DFT results

Crystal, Symmetry, Method, Remark, Enthalpy of mixing ΔH_mix with respect to pure Im-3m rubidium and Im-3m sodium [meV per atom]
intermetallic RbNa, "Pm-3m, no. 221", GGA-PBEsol, doubtful, 27.22